First-principles data

Formula  Symmetry  Theory  Remark  Bulk modulus [GPa]  observed
YZrAl4  F-43m  DFT-HSE06  -  101  -
K2Li4BiAs  Pmm2, No. 25  rVV10  -  18  -
Sc4AsSb2Bi  P2/m, No. 10  DFT-PBEsol  -  75  -
InAuSb2  Cmmm, No. 65  PET-MAD-S 1.6 (machine-learned potential)  -  46  -
Y3PdGa2  P4/mmm  PET-OMat-S (machine-learned potential)  -  69  -
Hf3NbCN3  Pm-3m, No. 221  DFT (LDA)  -  308  -
Sc5Y3N8  P4mm, No. 99  PET-MAD-S 1.6 (machine-learned potential)  -  163  -
BaPb3Ga4O10  P1, No. 1  DFT-PBEsol  -  63  -
Ba4Hf3SnO12  P4/mmm, No. 123  DFT-PBEsol  -  165  -
Sn2Zn2Se3Te  C2, No. 5  DFT-r2SCAN  doubtful: it relaxed to a cell whose proportions differ from the given one's by over 8%  28  -
BaCaPt2N2  P-4m2, No. 115  DFT-PBEsol  -  111  -
YHSe2  P2_1/m, No. 11  rVV10  -  27  -
Cr2MoRu  R-3m, No. 166  MACE-MPA-0 (machine-learned potential)  -  237  -
Mg2Cd3ZnSe6  P-4m2, No. 115  PET-MAD-S 1.6 (machine-learned potential)  -  50  -
TaZr2TiN4  Pmm2, No. 25  SevenNet-l3i5 (machine-learned potential)  -  285  -
NbMo2  Fmmm, No. 69  DFT-r2SCAN  -  240  -
Cd2ZnSe2Te  I-4m2  DFT (LDA)  -  58  -
BaLi4As2  R-3m  PET-OMat-S (machine-learned potential)  -  34  -
TaSb2N3  P4/mmm, No. 123  MACE-MPA-0 (machine-learned potential)  -  105  -
TiMoC  Pmn2_1, No. 31  PET-OMAD-S (machine-learned potential)  -  222  -
CoPdSi4  R-3m, No. 166  PET-OMat-S (machine-learned potential)  -  140  -
Al5N2Sb2P  Cm  MACE-MPA-0 (machine-learned potential)  doubtful: it relaxed to a cell whose proportions differ from the given one's by over 8%  93  -
SrBi2S4  Cmcm  PET-OMat-S (machine-learned potential)  -  54  -
LaY2Ga  Pmm2, No. 25  DFT-PBEsol  -  40  -
WMnAl  I4mm, No. 107  DFT-PBEsol  -  222  -
MgHg2Se3  Cmc2_1, No. 36  DFT-PBEsol  -  49  -
Ta2CSb  P6_3/mmc, No. 194  SevenNet-0 (machine-learned potential)  -  160  -
Sr6SnO8  Fm-3m, No. 225  MACE-MPA-0 (machine-learned potential)  -  83  -
MgCd3SeTe3  R3m  GAM  -  31  -
KICl  Cm, No. 8  DFT-HSE06  -  8  -
trigonal LiNbO3  -  PET-OMAD-S (machine-learned potential)  -  110  bulk modulus = 114.9 GPa (trigonal, single crystal, 293 K, Hill average of single-crystal constants, adiabatic, resonance)
NaPbSb  F-43m, No. 216  MACE-MPA-0 (machine-learned potential)  -  27  -